First-principles data

Ba₃Zn₂In₃ (Cmcm, no. 63) / r2SCAN / Drude plasma frequency 2.30 eV / RMS Fermi velocity 3.19 ×10⁵ m/s / ρλ 33.7 ×10⁻¹⁶ Ω m² / minimum plasma energy ħω_p 1.91 eV / highest plasma frequency ω_p in any direction 2.65 eV / ρλ product along the best axis 25.0 ×10⁻¹⁶ Ω m²
Zr₄NbRu₅ (P4/mmm, no. 123) / r2SCAN / Drude plasma frequency 4.08 eV / RMS Fermi velocity 5.09 ×10⁵ m/s / ρλ 16.9 ×10⁻¹⁶ Ω m² / minimum plasma energy ħω_p 3.31 eV / highest plasma frequency ω_p in any direction 4.42 eV / ρλ product along the best axis 14.2 ×10⁻¹⁶ Ω m²
LaTiPt₂Zn (I-4m2, no. 119) / r2SCAN / Drude plasma frequency 3.29 eV / RMS Fermi velocity 3.04 ×10⁵ m/s / ρλ 15.4 ×10⁻¹⁶ Ω m² / minimum plasma energy ħω_p 2.17 eV / highest plasma frequency ω_p in any direction 3.73 eV / ρλ product along the best axis 12.4 ×10⁻¹⁶ Ω m²
Ca2NbPt3Si4 (P-4m2) / r2SCAN / Drude plasma frequency 3.31 eV / RMS Fermi velocity 4.32 ×10⁵ m/s / ρλ 21.8 ×10⁻¹⁶ Ω m² / minimum plasma energy ħω_p 1.10 eV / highest plasma frequency ω_p in any direction 3.98 eV / ρλ product along the best axis 15.4 ×10⁻¹⁶ Ω m²
Mg₆Sb₅ (R-3c, no. 167) / r2SCAN+rVV10 / Drude plasma frequency 1.87 eV / RMS Fermi velocity 2.49 ×10⁵ m/s / ρλ 37.1 ×10⁻¹⁶ Ω m² / minimum plasma energy ħω_p 1.77 eV / highest plasma frequency ω_p in any direction 1.91 eV / ρλ product along the best axis 35.7 ×10⁻¹⁶ Ω m²
Pd₄Cu₃Te (Fmmm, no. 69) / r2SCAN / Drude plasma frequency 4.71 eV / RMS Fermi velocity 5.51 ×10⁵ m/s / ρλ 13.0 ×10⁻¹⁶ Ω m² / minimum plasma energy ħω_p 3.71 eV / highest plasma frequency ω_p in any direction 5.66 eV / ρλ product along the best axis 9.28 ×10⁻¹⁶ Ω m²
NiRh4Ga5 (P4/mmm) / r2SCAN / Drude plasma frequency 4.47 eV / RMS Fermi velocity 4.91 ×10⁵ m/s / ρλ 15.5 ×10⁻¹⁶ Ω m² / minimum plasma energy ħω_p 3.61 eV / highest plasma frequency ω_p in any direction 4.85 eV / ρλ product along the best axis 13.3 ×10⁻¹⁶ Ω m²
YAuSi (Pmmm) / r2SCAN / Drude plasma frequency 4.32 eV / RMS Fermi velocity 6.29 ×10⁵ m/s / ρλ 17.6 ×10⁻¹⁶ Ω m² / minimum plasma energy ħω_p 3.60 eV / highest plasma frequency ω_p in any direction 5.33 eV / ρλ product along the best axis 10.5 ×10⁻¹⁶ Ω m²
TiTa2Nb3 (C2/m) / r2SCAN / Drude plasma frequency 4.78 eV / RMS Fermi velocity 3.25 ×10⁵ m/s / ρλ 7.76 ×10⁻¹⁶ Ω m² / minimum plasma energy ħω_p 4.43 eV / highest plasma frequency ω_p in any direction 5.20 eV / ρλ product along the best axis 7.04 ×10⁻¹⁶ Ω m²
Zr₂Fe₃Al (P6₃/mmc, no. 194) / r2SCAN / Drude plasma frequency 1.79 eV / RMS Fermi velocity 1.81 ×10⁵ m/s / ρλ 29.9 ×10⁻¹⁶ Ω m² / minimum plasma energy ħω_p 1.47 eV / highest plasma frequency ω_p in any direction 1.93 eV / ρλ product along the best axis 25.7 ×10⁻¹⁶ Ω m²
Ta6NiRu5 (Immm) / r2SCAN / Drude plasma frequency 4.23 eV / RMS Fermi velocity 3.58 ×10⁵ m/s / ρλ 11.1 ×10⁻¹⁶ Ω m² / minimum plasma energy ħω_p 4.04 eV / highest plasma frequency ω_p in any direction 4.46 eV / ρλ product along the best axis 9.48 ×10⁻¹⁶ Ω m²
Y₂CoCuC (P4/mmm, no. 123) / r2SCAN / Drude plasma frequency 3.17 eV / RMS Fermi velocity 3.98 ×10⁵ m/s / ρλ 20.8 ×10⁻¹⁶ Ω m² / minimum plasma energy ħω_p 3.00 eV / highest plasma frequency ω_p in any direction 3.48 eV / ρλ product along the best axis 18.2 ×10⁻¹⁶ Ω m²